Calculated properties

amorphous indium-zinc oxide (5:1 In:Zn), O atom (bonded to 3 In; to 4 In without the defect; 2.83 Å from the defect) at an O vacancy with one H 2.8 Å away (charge -1; as H on metal; the missing O was bonded to 2 In and 1 Zn; the metals nearest to the vacant site are In at 1.8 Å, Zn at 1.9 Å, In at 2.5 Å, Zn at 2.7 Å and In at 3.6 Å) / r2SCAN (remark: not checked against measurements; a learned potential made the glass; it may ionize in a larger cell; metals trap two of the electrons, and in HSE06 such forms are almost never as stable as charge +1; without the cell's charged background, about 0.2 eV higher per unit of positive charge; with the core hole its sign may differ) / initial-state O 1s core-level shift (CLS) from the mean O binding energy in the defect-free film -0.45 eV / initial-state contribution to the O 1s binding energy shift, referenced to the same atom with no defect present -0.21 eV
amorphous In-Zn oxide (In:Zn = 2:1), O atom (bonded to 2 In and 1 Zn; to 2 In and 2 Zn without the defect; 3.03 Å from the defect) at an O vacancy (charge 0; the missing O was bonded to 3 In and 1 Zn; nearest metals In at 1.2 Å, In at 2.2 Å, In at 2.4 Å, Zn at 2.6 Å and In at 3.6 Å) / r2SCAN (remark: not checked against measurements; a learned potential made the glass; it may ionize in a larger cell; with the core hole its sign may differ) / initial-state O 1s core-level shift (CLS) from the mean O binding energy in the defect-free film -0.33 eV / initial-state contribution to the O 1s binding energy shift, referenced to the same atom with no defect present -0.26 eV
reduced-density amorphous InGaZnO4 (ρ = 4.75 g cm⁻³), O atom (bonded to 2 In and 1 Ga; 3.99 Å from the defect) at interstitial H (charge +1; as a hydroxyl; nearest metals Ga at 2.4 Å, Zn at 2.6 Å, In at 2.7 Å, Ga at 3.2 Å and Zn at 3.3 Å) / r2SCAN (remark: not checked against measurements; a learned potential made the glass; includes a lasting rearrangement of the glass; without the cell's charged background, about 0.2 eV higher per unit of positive charge; with the core hole its sign may differ) / initial-state O 1s core-level shift (CLS) from the mean O binding energy in the defect-free film -0.06 eV / initial-state contribution to the O 1s binding energy shift, referenced to the same atom with no defect present 0.31 eV
amorphous indium-zinc oxide (1:5 In:Zn), O atom (bonded to 4 Zn; 3.22 Å from the defect) at interstitial H (charge +1; as a hydroxyl; nearest metals In at 2.5 Å, Zn at 2.5 Å, Zn at 2.6 Å, Zn at 2.8 Å and Zn at 2.8 Å) / r2SCAN (remark: not checked against measurements; a learned potential made the glass; includes a lasting rearrangement of the glass; without the cell's charged background, about 0.2 eV higher per unit of positive charge; with the core hole its sign may differ) / initial-state O 1s core-level shift (CLS) from the mean O binding energy in the defect-free film 0.26 eV / initial-state contribution to the O 1s binding energy shift, referenced to the same atom with no defect present 0.09 eV